First-principles data

Q: What does HSE06 on r2SCAN geometries give for an O atom (bonded to 1 In, 2 Ga and 1 Zn; 3.80 Å from the defect) at an O vacancy holding one H (charge -1; as H on metal; the missing O was bonded to 1 Ga and 2 Zn; nearest metals Zn at 1.3 Å, Zn at 1.6 Å, Ga at 1.7 Å, In at 3.1 Å and Zn at 3.5 Å) in low-density amorphous InGaZnO4 (5.24 g/cm³) (remark: such values missed their lab check; a learned potential made the glass; metals trap two of the electrons, and in HSE06 such forms are almost never as stable as charge +1)?
A: The C_Q(¹⁷O) is -1.89 MHz.